DFT results

At the HSEsol level, the (11-20) surface of LaHfSbO6 [P312] (10.8 Å film) shows a computed band gap of 4.41 eV.

According to PBEsol, Cd at the Si position in Bi4Si3O12 [I-43d, #220] (on 1 of 6 sublattice sites) (remark: doubtful) has a net spin moment of the cell of 0.363 μB and a largest spin moment on one atom of 0.019 μB.

At the PBEsol level, an atomically thin sheet of Zr4SnSe10 (zirconium tin selenide) shows an ionization energy of 5.72 eV.

According to r2SCAN+rVV10, the (11-20) surface plane of PbMn2Cl6 (lead manganese chloride) [P-31m, #162] (slab thickness = 12.9 Å) has a magnetic moment of 1.11 μB per atom.

At the r2SCAN+rVV10 level, Pb at the In position in In6Ga2PtO8 (indium gallium platinum oxide) [Fm-3m, #225] (on 1 of 12 sublattice sites) (remark: doubtful: the moment doesn't fit the electron count, so bands are partly filled on this k-mesh) shows a net spin moment of the cell of 0.556 μB and a largest spin moment on one atom of 0.065 μB.

According to PET-OMat-S (machine-learned potential), Au3Ag4In2 [C2/m] has a bulk modulus of 89 GPa.

According to B1WC, Sb at the vanadium position (next to 3 S and 3 Se) in V2Pt2S3Se5 [P1, #1] (on 1 of 4 sublattice sites) (remark: doubtful: the moment doesn't fit the electron count, so bands are partly filled on this k-mesh) has a computed gap between filled and empty levels of 0.000 eV, a net spin moment of the cell of 3.5 μB and a largest spin moment on one atom of 1.630 μB.

According to SevenNet-0 (machine-learned potential), Au substituting for Sn in 4H-SnS2 [P63mc] (1 in 18) (remark: doubtful: it includes the strain energy of another functional's geometry) has a substitution energy of 2.13 eV.

According to HSE06, the (110) surface plane of Rh-In compound RhIn2 [Fm-3m, #225] (slab thickness = 11.1 Å) has a density of states within about 0.2 eV of the Fermi level of 0.398 states/eV per atom.

According to PBEsol+DMFT, columbite TiO2 has a largest lasting moment of a d shell in the paramagnet of 0.000 μB and a largest instantaneous moment of a d shell of 1.155 μB.

At the HSE06 level, the (10-10) surface of KBiS2 [P-3m1] (14.0 Å film) shows an electron affinity of 3.29 eV.

According to PBEsol+SOC, the Ta-Co-Ga compound TaCo4Ga3 [I4/mmm, #139] has a magnetic moment of 0.28 μB per atom.